Simulation summary

Q: What does MACE-MPA-0+D3(BJ) (machine-learned potential) give for Hf3Zr2Se10 (space group C2/m, no. 12)?
A: The volume is 24.1 Å³/atom.